| Compound | Symmetry | Case | Theory | Remark | Result |
|---|---|---|---|---|---|
| Ru | P63/mmc | (0001) cleavage through a layer of substitutional Fe on Ru sites, 1 Fe per 4 primitive in-plane unit cells (planar density 3.95 × 10¹⁴ cm⁻²), electrically neutral cell, fracture plane between layers initially 2.13 Å apart | DFT-r2SCAN | not checked against measurements | relaxed work of separation (both faces together) 5.44 J/m² |
| InGaZnO4 in the amorphous state | - | O atom (neighbours Ga at 1.87 Å (which has 4 O), Zn at 1.95 Å (4 O), Zn at 2.24 Å (5 O), In at 2.26 Å (6 O); 2.58 Å from the defect) at an O vacancy (charge +2; the missing O was bonded to 1 In, 1 Ga and 2 Zn; nearest metals Zn at 2.2 Å, Zn at 2.4 Å, Ga at 2.5 Å, In at 2.6 Å and Ga at 3.5 Å) | DFT-r2SCAN | not checked against measurements; a learned potential made the glass; without the cell's charged background, about 0.2 eV higher per unit of positive charge; with the core hole its sign may differ | initial-state O 1s binding-energy shift (relative to its element's mean in the defect-free film) 0.54 eV; initial-state O 1s binding-energy shift (relative to the same atom without the defect) 0.40 eV |
| SnO2 | P42/mnm | rutile-type structure, uniaxial tension along [100], other stresses relaxed | DFT-r2SCAN | - | transverse strain (perpendicular to the load and to [010], at 1% tensile strain) -0.1 %; transverse strain (perpendicular to the load and to [010], at 2.5% tensile strain) -0.3 %; transverse strain (perpendicular to the load and to [010], at 5% tensile strain) -0.7 %; transverse strain (perpendicular to the load and to [010], at 7.5% tensile strain) -1.1 %; transverse strain (perpendicular to the load and to [010], at 10% tensile strain) -1.5 %; transverse strain (perpendicular to the load and to [010], at 12.5% tensile strain) -1.8 % |
| InAlP2 | P-4m2 | C on P's site | DD-RSH-CAM | this charge state isn't settled | distance from the C atom to its nearest neighbour, Al (charge 0) 2.00 Å; displacement of the C atom from the lattice site (charge 0) 0.06 Å |
| H_i close to the Si(111)–SiO2 boundary | - | amorphous SiO2 layer, 0.8 Å away from interface 2, bonded to 1 oxygen when the charge is +1 and to 1 silicon when it is -1 | DFT-HSE06 | one site in one model; a metastable level; its rebonding leaves an atom further out short of a bond; this method missed its lab check | transition level above valence band of amorphous SiO2 (0/-1) 4.37 eV; transition level below conduction band of amorphous SiO2 (0/-1) 3.10 eV |
| Co(CO)3(NO) on the Si-terminated (111) surface of CoSi2 precovered with 5.4 I/nm² | - | in-plane cell area 1.12 nm² | rev-vdW-DF2 | this method missed its lab check on clean surfaces | adsorption energy (negative if bound) -0.30 eV; change in adsorption energy from the clean surface (positive if weaker) 0.09 eV |
| single bismuth adatom at an A-type step, with its square microfacet, on Ag(111) | - | - | transition-state theory on PBEsol with r2SCAN+rVV10's prefactor | the same calculation in r2SCAN+rVV10 missed its lab check on barriers; the prefactor is assumed, and may be tenfold off; only a scale, as the barrier is under 3 kT | rate per path of descending the step by exchange (250 °C) 9.9e+10 s⁻¹; rate per path of descending the step by exchange (400 °C) 1.8e+11 s⁻¹ |
| clean vicinal Si(001)-2×1 with rebonded SB steps | - | reaction C2H2(g) → C2H2* (addition to dangling bonds; one C atom bonds to each site) at two neighbouring rebonded atoms at a step's foot (bare Si and bare Si), A = 4.73 nm² per surface cell | transition-state theory on r2SCAN+rVV10 | this method missed its lab check on barriers; a barrierless path may exist; a higher saddle may lie on the way; a lower path may exist; a structure isn't fully relaxed; the saddle may be that of another motion; the steps were kept buckled, though a level form with spins is lower in some methods; the surface has already gained unpaired spins | log10 of the rate constant of crossing the barrier in s⁻¹ (from the adsorbed state, 400 °C) -2.2; log10 of the rate constant of crossing the barrier in s⁻¹ (from the adsorbed state, 600 °C) 1.7; log10 of the rate constant of crossing the barrier in s⁻¹ (from the adsorbed state, 800 °C) 4.2; log10 of the rate constant of crossing the barrier in s⁻¹ (from the adsorbed state, 1000 °C) 5.9 |
| hexagonal GaN | - | complex of a Mn-on-Ga substitution and a Ge-on-Ga substitution, charge 0, spin 5/2, about C1 symmetry, nucleus: Mn with 4 N at 2.06 to 2.11 Å, part of the defect and with the most spin | DD-PBE0 on HSE06 geometries | not checked against measurements | quadrupole coupling eQVzz/h of ⁵⁵Mn 16.6 MHz |
| tetragonal TiBaO3 | P4mm | Ag-on-Ba substitution | r2SCAN with HSE06 band edges | the perfect host is probably unstable at 0 K; a further charge may be stable; this method missed its lab check | highest stable charge 1 e; lowest stable charge -1 e |
| W-doped 180° (100) domain wall (W on the Hf site) in the polar orthorhombic Pca2_1 phase of HfO2 | - | tetragonal mode flipped across the wall, polar layers aligned, charge state +2, fractional position (0, 0, 0) in the non-polar parent cell, 1 defect per 51 Å² of wall, O passing through the cation plane as the wall moves | r2SCAN on r2SCAN+rVV10 geometries | not checked against measurements | barrier for the same area of wall without the defect 0.090 eV |
| (111) crystal plane of beta-phase PbF2, as a surface | - | ligand transfer F* + SiHCl(CH3)2 → Cl* + SiHF(CH3)2, which hands Cl to a top Pb atom (originally bonded to 7 F), surface area of 1.35 nm² per cell | transition-state theory on RPBE//r2SCAN+rVV10 | r2SCAN+rVV10 missed its lab check on barriers | log10 of the rate of crossing the barrier in s⁻¹ (from the gas at 1 Torr, per free site, 150 °C) -10.7; log10 of the rate of crossing the barrier in s⁻¹ (from the gas at 1 Torr, per free site, 250 °C) -8.6; log10 of the rate of crossing the barrier in s⁻¹ (from the gas at 1 Torr, per free site, 350 °C) -7.2 |
| initially adsorbate-free W(110) slab with O added at an areal density of 7.1 nm⁻² | - | recoil ejection of W from the surface, W launched straight out along the surface normal, E_recoil = 14.09 eV, 10×W-W + 2×W-O bonds, 1.15 Å under the highest atom, A = 0.85 nm², T = 0 K, one run | r2SCAN molecular dynamics | - | rise of the W (at 14.88 fs) 0.56 Å; rise of the W (at 28.01 fs) 1.00 Å; rise of the W (at 45.08 fs) 1.54 Å; rise of the W (at 63.06 fs) 2.05 Å; rise of the W (at 81.06 fs) 2.51 Å; rise of the W (at 105.05 fs) 3.00 Å |
| silanol-terminated SiO2(101) in the α-cristobalite structure, αOH = 4.9 OH/nm² (single silanols only) | - | reaction O-Hf(NEt2)3* + H → O-Hf(NEt2)2* + HNEt2 (ligand's removal by a hydrogen atom; following O-H* + Hf(NEt2)4 → O-Hf(NEt2)3* + HNEt2; the grafted Hf is bonded to one O and one OH of the surface), A = 1.63 nm² per surface cell | r2SCAN+rVV10 | - | zero-point correction to the activation barrier (from the start of the path) 0.04 eV; zero-point correction to the transition-state energy (relative to the separated reactants) 0.04 eV; zero-point correction to the reaction energy (from the separated reactants to the separated products) 0.31 eV |
| clean α-Al2O3(0001) | - | F atom (bonded to S, and to Al of the surface) of intact adsorbed SF4, adsorption density 0.73 nm⁻² | HSE06 ΔSCF on r2SCAN+rVV10 geometries | not checked against measurements; partly dissociated, with a bond stretched by over 18%; at best metastable, as a reacted form is lower; less sure, as electrons probably drifted into a level that the hole pulls down | core-level F 1s binding-energy shift (relative to F bonded to S in gaseous SF4, 1.66 Å from its heavy neighbour) 0.04 eV |
| amorphous In-Ga-Zn-O (In:Ga:Zn = 3:2:1) | - | O atom (neighbours Ga at 1.84 Å (which has 4 O), In at 2.11 Å (6 O), In at 2.14 Å (5 O); 2.73 Å from the defect) at an O vacancy (charge 0; the missing O was bonded to 1 In and 2 Ga; nearest metals In at 1.7 Å, Ga at 1.8 Å, Ga at 2.6 Å, Ga at 3.1 Å and In at 3.8 Å) | HSE06 on r2SCAN geometries | such values missed their lab check; a learned potential made the glass; the sign means little, as η is near 1 | quadrupole coupling C_Q of ¹⁷O 3.72 MHz; field-gradient asymmetry η 0.96 |
| amorphous Ga-Zn-O with Ga:Zn = 1:5 | - | O atom (of a hydroxyl; neighbours Ga at 1.91 Å (which has 4 O), Zn at 2.08 Å (4 O), Zn at 2.18 Å (5 O); H at 0.971 Å; 0.97 Å from the defect) at interstitial H (charge -1; as a hydroxyl; nearest metals Ga at 2.4 Å, Zn at 2.6 Å, Zn at 2.7 Å, Zn at 2.8 Å and Zn at 2.8 Å) | LAK on r2SCAN geometries | such values missed their lab check; a learned potential made the glass; metals trap two of the electrons, and in HSE06 such forms are almost never as stable as charge +1; includes a lasting rearrangement of the glass | quadrupole coupling C_Q of ¹⁷O -6.77 MHz; field-gradient asymmetry η 0.68 |
| NiCl2(10-14) with one added NiCl2 unit | - | reaction Ni* + 2 Cl* + 2 PEt3(g) → NiCl2(PEt3)2(g) at the added Ni atom (originally bonded to 4 Cl), surface area of 1.44 nm² per cell | r2SCAN+rVV10 | not checked against measurements; another spin state is close in energy | overall reaction energy per atom removed -2.06 eV |
| 4H-SiC | P63mc | Al on Si's site next to a vacancy of C, 4H polytype, charge -1, on the C site with 4 Si at 1.88 to 1.90 Å and the Si site with 4 C at 1.88 to 1.89 Å, atom: Al with 3 C at 1.97 to 2.04 Å, part of the defect | r2SCAN ΔSCF | such values missed their lab check, which had only other elements; the ground state's spin is unsure | core-level Al 2p binding-energy shift (relative to Al on Si's site at charge -1) 0.64 eV; initial-state part of the Al 2p shift (relative to Al on Si's site at charge -1) 0.96 eV; final-state (screening) part of the Al 2p shift (relative to Al on Si's site at charge -1) -0.32 eV |
| the reactant complex of the gas-phase oxidative addition IrCl(CO)2 + CH3OH → IrH(CH3O)Cl(CO)2 | - | singlet | ωB97M-V//ωB97X-D3(BJ) | not checked against measurements | enthalpy at 298 K relative to the separated reactants -123.6 kJ/mol |
| Nb | Im-3m | Se solute atom at an Nb lattice site, coherent TB on (112),, translated along the interface relative to the ideal geometry | PBEsol on r2SCAN geometries | not checked against measurements; the reference site may not be converged | segregation energy (on the site nearest the fault plane, negative if bound) -0.164 eV; segregation energy (on the lowest site near the fault, negative if bound) -0.201 eV |
| step SiH2Cl2* → SiHCl2* + H* on EtCp-precovered CoSi(100) (Co/Si termination, 1.9 EtCp nm⁻²) | - | in-plane cell area 1.56 nm² | harmonic transition-state theory on optB88-vdW//rev-vdW-DF2 | the same calculation in rev-vdW-DF2 missed its lab check on clean surfaces' barriers; it may split as it lands | log10 of the forward rate constant in s⁻¹ (200 °C) 11.0; log10 of the forward rate constant in s⁻¹ (300 °C) 11.4; log10 of the forward rate constant in s⁻¹ (400 °C) 11.7 |
| NH4⁺-assisted Si–Ge cleavage by aqueous HF2⁻ in the Si(OH)3-GeH3 model of SiGe | - | extra explicit H2O: 3, etchant: 1 mol/L, preassociated, mechanism: associative | ωB97M-V/SMD//B3LYP-D4 | this method missed its lab check | electronic energy of the product complex relative to the separated reactants -150.2 kJ/mol |
| Al3Ni2 | P-3m1 | vacancy-mediated Hf diffusion, begun from Hf on an Ni site and an Ni vacancy, lowest pair configuration with Hf relocated to an Al site | RPBE on r2SCAN geometries | not checked against measurements; may not be converged with the cell's size; the host rearranges differently round the pair and the lone vacancy | solute-vacancy binding energy (positive if they attract) 1.56 eV |
| CaMgSi2O6 in the amorphous state | - | reaction Si-O + HF → Si-F + H-O of one molecule with one Si-O bond, mean of representative bonds, n = 3 | r2SCAN on r2SCAN+rVV10 geometries | the same calculation in r2SCAN+rVV10 missed its lab check on reaction energies; a learned potential made the glass; the search is unsure in glasses with a metal; many such bonds gave no path | reaction energy (from the free gas and the empty glass, negative if favourable) 0.02 eV |
| wurtzite AlN | - | complex of a Ti-on-Al substitution and a Be-on-Al substitution, charge -1, spin 1/2, about Cs symmetry, nucleus: N with 3 Al at 1.87 Å and 1 Ti at 2.14 Å, 2.14 Å from the atom with the most spin | PBEsol on HSE06 geometries | - | isotropic ¹⁴N hyperfine coupling a -3.45 MHz; axial ¹⁴N hyperfine coupling b (A∥ = a + 2b) 1.10 MHz; quadrupole coupling eQVzz/h of ¹⁴N 0.24 MHz; net spin on the atom (in its Voronoi cell) 0.033 electrons |
| bare Ni(111) | - | ordered monolayer of the phosphonic acid C10H6F17O3P (R-PO(OH)2 → RPO3H* + ½ H2, R = 1H,1H,2H,2H-perfluorodecyl) | rev-vdW-DF2 | this kind of calculation missed its lab check | packing density with the lowest energy per molecule (out of 2.4, 2.75 and 3.21) 3.21 molecules/nm² |
| 6-layer stack of BN in Ab Bc Ab Bc Ca Bc stacking | - | stacking notation starts at the bottom, capitals mark anions | rev-vdW-DF2 with spin-orbit coupling | not checked against measurements | mean electrostatic potential at layer 2's atoms minus layer 1's (from the bottom) 157.0 mV; mean electrostatic potential at layer 3's atoms minus layer 2's (from the bottom) -128.8 mV; mean electrostatic potential at layer 4's atoms minus layer 3's (from the bottom) 136.7 mV; mean electrostatic potential at layer 5's atoms minus layer 4's (from the bottom) 133.9 mV; mean electrostatic potential at layer 6's atoms minus layer 5's (from the bottom) -157.1 mV |
| amorphous In-Zn oxide (In:Zn = 1:3) | - | Zn atom (bonded to 4 O; 3.82 Å from the defect) at interstitial H (charge +1; as a hydroxyl; nearest metals Zn at 2.3 Å, Zn at 2.5 Å, In at 2.6 Å, In at 2.9 Å and Zn at 2.9 Å) | LAK on r2SCAN geometries | such values missed their lab check; a learned potential made the glass; includes a lasting rearrangement of the glass | quadrupole coupling C_Q of ⁶⁷Zn 20.4 MHz |
| Ga–As bond cleavage in Ga(OH)2(H2O)-AsH2 (a cluster model of GaAs) by HF in aqueous solution | - | 2 additional explicit water molecules, 1 M etchant, pathway in which the metal first binds the incoming group | PBE0-D3(BJ)/SMD//B3LYP-D4 | this method missed its lab check; includes the metal's uptake of water; the metal may hold too few waters | Gibbs energy of the reactant complex relative to the separated reactants (25 °C) -13.6 kJ/mol; Gibbs energy of the first transition state relative to the separated reactants (Ga-F forms, Ga-O breaks and 2 H transfers, 25 °C) 29.3 kJ/mol; Gibbs energy of the first intermediate relative to the separated reactants (with the bond whole and a new group other than water on the metal, 25 °C) -28.1 kJ/mol; Gibbs energy of the second transition state relative to the separated reactants (3 H transfers, 25 °C) 39.8 kJ/mol; Gibbs energy of the second intermediate relative to the separated reactants (with the bond whole and a new group other than water on the metal, 25 °C) 8.1 kJ/mol; Gibbs energy of the product complex relative to the separated reactants (25 °C) -4.5 kJ/mol |
| Ti5Si3 | P63/mcm | V_Ti–Ar complex, lowest-energy Ti site, Ar coordinated by 5 Ti and 3 Si | DFT-r2SCAN | - | vibrational energy ħω of Ar in the fixed host (lowest of three modes) 10 meV; vibrational energy ħω of Ar in the fixed host (middle of three modes) 28 meV; vibrational energy ħω of Ar in the fixed host (highest of three modes) 30 meV |
| β-Si3N4(0001) with 6.0 NH2 and 6.0 NH per nm² | - | reaction N-H* + VO(OiPr)3 → N-VO(OiPr)2* + iPrOH (first ligand exchange), 1.50 nm² cell | r2SCAN+rVV10 | - | H-O distance at the transition state (a bond that the reaction forms) 1.21 Å; V-N distance at the transition state (a bond that the reaction forms) 2.04 Å; N-H distance at the transition state (a bond that the reaction breaks) 1.27 Å; V-O distance at the transition state (a bond that the reaction breaks) 2.21 Å; lower bound on the transition state's imaginary frequency 1025 cm-1 |